Simulation summary

crystal & symmetry & case & theory & remark & result \\
\hline
monoclinic ZrO$_2$ & - & point defect Pt$_{\mathrm{Zr}}$, charge -3, spin 1/2, about C1 symmetry, nucleus: O with 4 Zr at 2.10 to 2.30 Å, 4.63 Å from the atom with the most spin & r2SCAN on HSE06 geometries & this charge is never the stable one & quadrupole coupling eQVzz/h of ¹⁷O -0.74 MHz; net spin on the atom (in its Voronoi cell) 0.009 electrons \\
initially bare 4H-SiC(11-20) slab + 7.5 H nm⁻² & - & removal of one surface atom as SiH(g), 1.07 nm² cell & HSE06//r2SCAN+rVV10 & not checked against measurements; an upper bound & removal energy (at the easiest site found, with any ligands taken from the surface) 8.31 eV \\
acetic acid adsorbed on α-quartz SiO2(10-10) with 7.6 vicinal silanols per nm² & - & coverage 0.76 per nm², intact & HSE06-D3//r2SCAN+rVV10 & the same calculation in r2SCAN+rVV10 missed its lab check & adsorption energy (negative if bound) -0.79 eV \\
amorphous In-Ga-Zn-O (In:Ga:Zn = 2:1:1) & - & O atom (bonded to 3 In and 1 Zn; 3.47 Å from the defect) at an O vacancy (charge +2; the missing O was bonded to 3 In and 1 Zn; nearest metals In at 2.2 Å, In at 2.4 Å, In at 2.4 Å, Zn at 2.9 Å and Ga at 3.5 Å) & DFT-r2SCAN & such values missed their lab check; a learned potential made the glass; includes a lasting rearrangement of the glass; the sign means little, as η is near 1 & quadrupole coupling C_Q of ¹⁷O -2.19 MHz; field-gradient asymmetry η 0.95 \\
GaN(10-10), with one NH2 on each top Ga and one H on each top N, after adsorbing 1.0 HF per nm² & - & removal of one surface atom as NH3(g), 0.99 nm² cell & RPBE//r2SCAN+rVV10 & not checked against measurements; an upper bound & removal energy (at the easiest site found, with any ligands taken from the surface) -0.04 eV \\
TiB2 & P6/mmm & Ga migration by the interstitial mechanism & DFT-r2SCAN & - & Bader charge of Ga (at the transition state) 0.06 e; magnetic moment of Ga (at the transition state) 0 μB; relaxation volume (at the transition state) 20.3 Å³; shortest Ga-B distance (at the transition state) 1.94 Å; shortest Ga-Ti distance (at the transition state) 2.13 Å \\
OsAl & Pm-3m & Cd migration by the vacancy mechanism, on Os's site, paired with a vacancy of Os, rich limits set by the pure elements or spontaneous vacancies, ignoring other compounds & PBEsol on r2SCAN geometries & the same calculation in r2SCAN missed its lab check; an upper bound; diffusion in real samples may be far faster & activation energy of diffusion with equilibrium vacancies (Os-rich) 4.27 eV; activation energy of diffusion with equilibrium vacancies (Al-rich) 3.57 eV \\
a shorted capacitor of tetragonal (P4mm) PbTiO3 (001) on SrO-ended SrRuO3(001) and under Pt(001) & - & 17 cation planes thick, ending in TiO2, cubic perovskite SrRuO3 and fcc Pt strained to fit the film, abrupt single-domain model, polarized away from the top interface, reached by spontaneous reversal from the opposite polarity, at the interface that the polarization points away from & r2SCAN+rVV10 & not checked against measurements; the film reconstructed here & distance from the film's outermost cations to the electrode's first plane 2.30 Å; buckling of the electrode's first plane 0.00 Å; Bader charge of the nearer half of the electrode 1.19 e/nm²; mean Bader charge of the film's outermost O -1.10 e; greatest height of the film's O beyond its outermost cations 0.21 Å \\
cobalt silicide CoSi$_2$ & Fm-3m & carbon atoms inserted at random interstitial positions, 2.9 per 100 lattice sites, begun on the site that a DFT search chose, atoms at rest, averaged over directions & r2SCAN + Kubo-Greenwood on PBEsol geometries & not checked against measurements; the interstitials may not be on their most stable site; another site could change it twofold or more & residual resistivity 29.2 μΩ cm; residual resistivity per defect concentration 10 μΩ cm per % of sites \\
Mg on Hf's site in a stack of amorphous HfO$_2$ between TiN(001) electrodes & - & 2.4 Å from the electrode's outer plane at interface 1, at a site bonded to 1 N + 5 O, 8.6×10¹³ per cm² & DFT-PBEsol & one site in one model; only its sign was checked against measurements & shift of the electron barrier (positive if the effective work function rises) 0.23 eV \\
O out-diffusion at Si-terminated ZrSi$_2$(021) & - & axes c < a < b, the most weakly bound atom of an adsorbed layer of 9.8 O atoms/nm² (6 per cell), with the others left on the surface, from its most stable site 2.58 to 5.16 Å deep to that up to 2.58 Å deep & rev-vdW-DF2 & not checked against measurements & overall barrier (without zero-point energy) 1.04 eV; zero-point correction to the barrier -0.03 eV; rate prefactor (300 °C) 6.5e+12 s⁻¹ \\
zinc-blende GaAs & F-43m & point defect Ta$_{\mathrm{i}}$, charge +2, spin 3/2, about Td symmetry, nucleus: As with 4 Ga at 2.37 to 2.47 Å, 5.05 Å from the atom with the most spin, mean of 4 alike & r2SCAN on HSE06 geometries & - & quadrupole coupling eQVzz/h of ⁷⁵As 58.0 MHz; net spin on the atom (in its Voronoi cell) 0.003 electrons \\
hydrogen-passivated Ge(100)-2×1 surface with one hydrogen atom on each dimer atom & - & etch step (*Ge)2GeI2 → the surface without it + GeI2(g) (GeI2 leaving; once the site has reacted with 1 HI), 1.28 nm² cell & rev-vdW-DF2//r2SCAN+rVV10 & r2SCAN+rVV10 missed its lab check on desorption & reaction energy (to the separated products) 1.84 eV; desorption energy of the gaseous product 0.76 eV \\
a bilayer of PtSSe (S-Pt-Se from the bottom) on ZrS2 in AbC AbC stacking & - & sites lettered from the bottom, anions in capitals, strained to a common lattice & rev-vdW-DF2 with spin-orbit coupling & not checked against measurements & valence band maximum relative to the vacuum above (at 0.28 of the way from Γ to K) -5.457 eV; share of the valence band maximum on layer 1 from the bottom 19 %; share of the valence band maximum on layer 2 from the bottom 81 %; conduction band minimum relative to the vacuum above (at M) -4.925 eV; share of the conduction band minimum on layer 1 from the bottom 99 %; share of the conduction band minimum on layer 2 from the bottom 1 % \\
protolytic elimination of HCl from Sc(CH$_3$O)$_2$Cl + CH$_3$OH to form Sc(CH$_3$O)$_3$ in the gas phase & - & - & collision-limit rate theory on CCSD(T)//ωB97X-D3(BJ) & the same calculation in ωB97M-V missed its lab check on rates; no saddle was found, and the real rate may be far lower & log10 of an upper bound on the rate constant in cm³ molecule⁻¹ s⁻¹ (100 °C, high-pressure limit) -15.8; log10 of an upper bound on the rate constant in cm³ molecule⁻¹ s⁻¹ (200 °C, high-pressure limit) -14.6; log10 of an upper bound on the rate constant in cm³ molecule⁻¹ s⁻¹ (300 °C, high-pressure limit) -13.8; log10 of an upper bound on the rate constant in cm³ molecule⁻¹ s⁻¹ (400 °C, high-pressure limit) -13.2 \\
dissociation of adsorbed SiH$_4$ into adsorbed SiH$_3$ and H on Co/Si-terminated CoSi(100) at a preadsorbed Si coverage of 13.7 nm⁻² & - & 1.17 nm² cell & rev-vdW-DF2 & not checked against measurements & reaction energy (each species adsorbed separately) -1.00 eV \\
amorphous In-Ga-Zn-O (In:Ga:Zn = 1:4:1) & - & In atom (with a share of the trapped electrons; neighbours O at 2.08, 2.17 and 2.19 Å; nearest metal Ga at 2.67 Å; 1.57 Å from the defect) at an O vacancy (charge 0; the missing O was bonded to 1 In, 1 Ga and 1 Zn; nearest metals Ga at 1.5 Å, In at 1.6 Å, Zn at 2.2 Å, Ga at 3.3 Å and Ga at 3.6 Å) & DFT-r2SCAN & a learned potential made the glass & gain of s electrons in the atom's sphere (relative to the same atom without the defect) 0.16 \\
the gas-phase ligand exchange TaF5 + Ga(CH3)3 → Ta(CH3)F4 + Ga(CH3)2F & - & - & collision-limit rate theory on CCSD(T)//ωB97X-D3(BJ) & not checked against measurements; no saddle was found, and the real rate may be far lower & log10 of an upper bound on the rate constant in cm³ molecule⁻¹ s⁻¹ (100 °C, high-pressure limit) -13.9; log10 of an upper bound on the rate constant in cm³ molecule⁻¹ s⁻¹ (200 °C, high-pressure limit) -12.7; log10 of an upper bound on the rate constant in cm³ molecule⁻¹ s⁻¹ (300 °C, high-pressure limit) -11.9; log10 of an upper bound on the rate constant in cm³ molecule⁻¹ s⁻¹ (400 °C, high-pressure limit) -11.3 \\
body-centered tetragonal NbO$_2$ & I4$_1$/a & point defect Li$_{\mathrm{i}}$ & DFT-HSE06 & - & distance from the Li atom to its nearest neighbour, O (charge +1) 1.82 Å; distance from the Li atom to its nearest neighbour, O (charge 0) 1.82 Å \\
amorphous-phase InGaZnO$_4$ with a clean, unfunctionalized surface & - & etch step (*Br)(*O)2ZnBr → the surface without it + ZnBr2(g) (ZnBr2 leaving; once the site has reacted with 2 HBr), at the Zn that starts bonded to O at 1.92, O at 2.03, Br at 2.33 and Br at 2.63 Å, whose 1.92 Å bond breaks, whose 2.03 Å bond breaks, 1.16 nm² cell & rev-vdW-DF2//r2SCAN+rVV10 & not checked against measurements; it's only for a move to another site; one patch of a glass that a learned potential made; other bonds change too & reaction energy (to the adsorbed products, before desorption) 0.43 eV \\
substitution step from [RuO(OH)$_4$] + C$_3$H$_4$O$_4$ to [RuO$_2$(C$_3$H$_3$O$_4$)(OH)(H$_2$O)] + H$_2$O in water & - & ligand, in any protonation state: malonate & ωB97M-V/C-PCM//B3LYP-D4 with no outer waters & not checked against measurements, and ωB97M-V/SMD's mean absolute error on binding constants is 9.3 log units & log10 of the equilibrium constant at 25 °C -3.1 \\
bare Ni(111) & - & ordered monolayer of the carboxylic acid C11H5F17O2 (R-COOH → RCOO* + ½ H2, R = 1H,1H,2H,2H-perfluorodecyl), 2.75 molecules per nm², 1 per cell & r2SCAN+rVV10 on rev-vdW-DF2 geometries & not checked against measurements; uncertain by about 0.2 μB & change in the ferromagnetic slab's spin moment on coating 0.4 μB per molecule \\
the product complex of the gas-phase ligand exchange IrH2F4 + AlH3 → IrH3F3 + AlH2F & - & doublet & PW6B95-D3(BJ)//ωB97X-D3(BJ) & not checked against measurements; a species has a lower, rearranged form; strong spin-orbit coupling is left out & enthalpy at 298 K relative to the separated reactants -514.2 kJ/mol \\
c-In$_2$O$_3$ & - & (Ti$_{\mathrm{In}}$–N$_{\mathrm{O}}$) defect complex, charge +1, spin 1/2, on the In site with 6 O at a mean 2.19 Å, about C1 symmetry, nucleus: In with 5 O at 2.09 to 2.20 Å and 1 N at 2.50 Å, 2.5 Å from the atom with the most spin & DFT-HSE06 & this charge is never the stable one; the isotropic part lacks core polarization & principal ¹¹⁵In hyperfine value (smallest in size) -181 MHz; principal ¹¹⁵In hyperfine value (middle in size) -212 MHz; principal ¹¹⁵In hyperfine value (largest in size) -215 MHz \\